Calculated properties

## substitutional silicon defect (Si_C) near the SiO₂-on-SiC interface (4H polytype, (11-20) plane), in 4H-SiC, d = 3.8 Å from interface 1, site CN = 4 (Si)
DFT-HSE06 results
remark: one site in one model; this method missed its lab check
effective correlation energy U (charge +1): 0.46 eV

## Al on Si's site near the interface of SiO2 on the polar faces of Al0.25Ga0.75N, 2.4 Å into the amorphous SiO2 from interface 1, the metal face, (0001), of Al0.25Ga0.75N against SiO2, at a site bonded to 4 O
HISS results
remark: one site in one model; involves a charge at which the stack's own anions bond to each other; the same calculation in HSE06 missed its lab check
effective correlation energy U (charge 0): -0.13 eV